* tetragonal cesium rubidium tin bromide (CsRbSn$_{2}$Br$_{6}$) (P4/mmm), superlattice, 2/2 stacking: DFT-LDA (remark: doubtful: the gap is so narrow that the bands may be inverted) direction-averaged hole mass m$_{h}$ (harmonic mean) 0.030 m0
* orthorhombic tantalum niobium nitride (TaNbN$_{2}$) (Pmm2), superlattice, 2/2 stacking: DFT-LDA (remark: doubtful) direction-averaged hole mass m$_{h}$ (harmonic mean) 0.173 m0
* rhombohedral B$_{2}$PSb (R3m): GGA-PBEsol (remark: doubtful: the gap is so narrow that the bands may be inverted) direction-averaged hole mass m$_{h}$ (harmonic mean) 0.253 m0
* GaBP2O8 (P-4), 2 + 2 superlattice: GGA-PBEsol (remark: doubtful) direction-averaged hole mass m$_{h}$ (harmonic mean) 7.569 m0
* tetragonal aluminum gallium phosphide (AlGaP$_{2}$) (P$\bar{4}$m2), superlattice, 1/1 stacking: PBEsol+D3(BJ) direction-averaged hole mass m$_{h}$ (harmonic mean) 0.274 m0
* wurtzite gallium arsenide (P6$_{3}$mc): GGA-PBEsol direction-averaged hole mass m$_{h}$ (harmonic mean) 0.080 m0 [measured: GaAs (F-43m): hole mass 0.5 m_e (averaged)]
* A-type yttrium oxide (P$\bar{3}$m1): GGA-PBEsol direction-averaged hole mass m$_{h}$ (harmonic mean) 0.866 m0
* tetragonal strontium selenide (SrSe$_{2}$) (I4/mmm): GLLB-SC direction-averaged hole mass m$_{h}$ (harmonic mean) 0.844 m0